crystal & space group & system & theory & result \\
\hline
rhombohedral Mn-Fe-Co-Ni compound MnFeCo$_{3}$Ni$_{3}$ & #166 & +1.6% (0001) biaxial strain, out-of-plane dimension fixed & SevenNet-0 (machine-learned potential) & strain-induced change in total energy 6.082 meV atom⁻¹; avg. in-plane stress (+ = tension) 5.398 GPa \\
monoclinic YScSi$_{2}$O$_{7}$ & #5 & under biaxial strain of -0.75% in the (001) plane & PET-OMat-S (machine-learned potential) & strain-induced change in total energy 0.947 meV atom⁻¹; avg. in-plane stress (+ = tension) -1.593 GPa \\
rhombohedral ordered Ga$_{1.5}$Al$_{0.5}$O$_{3}$ & #146 & - & PBEsol & cell length a 4.948 angstrom; length of lattice vector c 13.34 angstrom; crystal density 5.849 g/cm^3; mean distance to the closest neighbouring atom 1.908 angstrom \\
rock-salt zirconium carbide & #225 & +2.4% (110) biaxial strain, out-of-plane dimension fixed & r2SCAN & calculated band gap 0.00 eV \\
orthorhombic niobium tungsten oxide NbWO$_{4}$ & #65 & -1.6% [100] uniaxial strain & PBE & calculated band gap 0.00 eV \\
Mg6CdZnO8 & P4/mmm & -0.75% biaxial strain in the (001) plane & PBE & mean atomic volume 10.2 A^3/atom \\
tetragonal Eu-Ca-Bi compound EuCaBi & #139 & - & PBEsol & maximum site-projected spin moment 6.727 Bohr magnetons \\
orthorhombic tantalum tungsten nitride Ta$_{3}$WN$_{4}$ & #44 & under biaxial strain of -1% in the (010) plane & LAK & average DOS within approximately ±0.2 eV of the Fermi level 0.270 states/eV per atom \\